monoclinic Pd₈Sn₃ in C2/m was studied in SevenNet-0 (machine-learned potential) (remark: doubtful: it relaxed to a cell whose proportions differ from the given one's by over 8%), where its enthalpy of formation equals -0.51 eV/atom.
In3AlAs2Sb2 in P-4m2 was studied in vdW-DF-cx (remark: doubtful: it includes the strain energy of another functional's geometry), where its enthalpy of formation equals -0.12 eV/atom.
Within mBEEF, monoclinic RaSr₄O₅ in C2/m (remark: doubtful: it includes the strain energy of another functional's geometry) is found to have an enthalpy of formation of -2.88 eV/atom.
Within r2SCAN, cubic Ti₂Ni₆B in Fm3̄m is found to have an enthalpy of formation of -0.33 eV/atom.
tetragonal Cs₂ReF₂I₄ in I4/mmm was studied in r2SCAN, where its enthalpy of formation equals -1.57 eV/atom.
Within HSE06, cubic Pd₇Ge in Fm3̄m is found to have an enthalpy of formation of -0.29 eV/atom.
Within r²SCAN+D3(BJ), trigonal In₂Ga₂P₃As in P3m1 (remark: doubtful: it includes the strain energy of another functional's geometry) is found to have an enthalpy of formation of -0.36 eV/atom.
trigonal In₂HfCl₆ in P3̄m1 was studied in rev-vdW-DF2, where its enthalpy of formation equals -1.61 eV/atom.
Within PBEsol, orthorhombic Ti₄CN₃ in Cmmm is found to have an enthalpy of formation of -1.73 eV/atom.
Within PBEsol, Ba2AgB2Se6 in C2/m is found to have an enthalpy of formation of -0.80 eV/atom.
Within MACE-MPA-0 (machine-learned potential), tetragonal TiFePtNi in P4mm is found to have an enthalpy of formation of -0.40 eV/atom.
orthorhombic LiAg₂Cl₃ in Cmcm was studied in PBEsol (remark: doubtful: it relaxed to a cell whose proportions differ from the given one's by over 8%), where its enthalpy of formation equals -0.89 eV/atom.